Simulation summary

elementary step N2H4* → 2 NH2* on an Ru(10-15) slab with 1.8 EtCp/nm² precoverage, 1.69 nm² cell by harmonic transition-state theory on optB88-vdW//rev-vdW-DF2 (remark: the same calculation in rev-vdW-DF2 missed its lab check on clean surfaces' barriers) => log10(k1/s⁻¹), forward step, T = 200 °C 11.4, log10(k1/s⁻¹), forward step, T = 300 °C 11.8, log10(k1/s⁻¹), forward step, T = 400 °C 12.0, lg(k_rev/s⁻¹) at 300 °C, site-normalised, unit coverages -11.8
the reaction Rh(cod)(Cp)* + O* → Rh(cod)* + cyclo[CH(O)CHCHCHCH]* on Rh(111) precovered with 7.6 O per nm², 1.57 nm² cell, cod: 1,5-cyclooctadiene by harmonic transition-state theory on r2SCAN+rVV10//rev-vdW-DF2 (remark: the same calculation in rev-vdW-DF2 missed its lab check on clean surfaces' barriers; the layer rearranges into a higher form than its reference, and a lower one may exist; the layer has a lower arrangement that the search missed; the barrier may be too high, as the path starts above the reactants' lowest state; the search may have missed a lower arrangement of the layer; the barrier may be too low, as DFT didn't follow the whole path; the path may rise further; only an estimate, as no saddle converged; the slab's lower magnetic state isn't used; may be too fast, as any rise to the separated fragments isn't counted) => log10(kf/s⁻¹) at 200 °C, per site at unit coverages -6.2, log10(kf/s⁻¹) at 300 °C, per site at unit coverages -3.0, log10(kf/s⁻¹) at 400 °C, per site at unit coverages -0.8